crystal & system & method & remark & result \\
\hline
α-cristobalite SiO2(101) with 4.9 Q3 silanols (single Si-OH) per nm² & reaction O-Mn(iPr-amd)* + HCOOH → O-Mn(O2CH)* + HiPr-amd (co-reactant's ligand exchange; following O-H* + Mn(iPr-amd)2 → O-Mn(iPr-amd)* + HiPr-amd; the grafted Mn is bonded to one O and one OH of the surface; iPr-amd = N,N'-diisopropylacetamidinato), 1.63 nm² supercell & RPBE//r²SCAN+rVV10 & not checked against measurements & reactant adsorption energy (negative if bound) -0.12 eV; reaction energy ΔE, separated reactants → separated products -0.75 eV; overall reaction energy at the best site found, separated reactants to separated products -0.65 eV; reaction energy from separated reactants to adsorbed products, before desorption -1.05 eV; E_des (product) 0.31 eV \\
Ge(111) with one F bonded to every outermost Ge atom & etch step (*Ge)2GeF2 + Cl2(g) → (*Ge)GeClF2 + *GeCl (Cl2 breaking the Ge-Ge back bond; once the site has reacted with 1 F2), 1.25 nm² supercell & HSE06-D3(BJ)//r²SCAN+rVV10 & not checked against measurements; an adsorbed atom starts beneath the surface & reactant adsorption energy before reaction (negative means binding) -0.22 eV; ΔE_rxn (separated reactants → product, most favourable site found) -1.57 eV \\
NH2/NH-terminated β-Si3N4(0001) (6.0 NH2 nm⁻², 6.0 NH nm⁻²) & reaction N-H* + Cu(acac)2 → N-Cu(acac)* + Hacac (first ligand exchange), 1.50 nm² supercell & rev-vdW-DF2//r²SCAN+rVV10 & not checked against measurements & reactant adsorption energy (negative if bound) -0.86 eV; reaction energy ΔE, separated reactants → separated products 0.50 eV; overall reaction energy at the best site found, separated reactants to separated products 0.11 eV; reaction energy from separated reactants to adsorbed products, before desorption -0.03 eV; E_des (product) 0.53 eV \\
hydrogen-passivated silicon (111) surface & reaction GaCH3(g) + H* → GaH(CH3)* (insertion in a surface bond) at a surface Si atom, 1.15 nm² supercell & rev-vdW-DF2//r²SCAN+rVV10 & not checked against measurements & reactant adsorption energy (negative if bound) -0.24 eV; E_rxn (product vs. separated reactants) -1.03 eV \\